[PET-MAD-S 1.6+D3(BJ) (machine-learned potential)] monoclinic Al2 N5 Sc2 Y1(100) surface [C2/m], 18.4 Å thick layer: specific surface energy = 3.47 J/m2
[PET-OMat-S (machine-learned potential)] CrB-type YbSi(001) surface, 11.5 Å thick layer: specific surface energy = 1.25 J/m2
[DFT-LDA] monoclinic Au1 Ni2(100) surface [C2/m], 13.1 Å thick layer (remark: doubtful: it includes the strain energy of another functional's geometry): specific surface energy = 1.72 J/m2
[GGA-PBEsol] HfPtSi [Pnma], (010) surface, 3.9 Å film: specific surface energy = 2.31 J/m2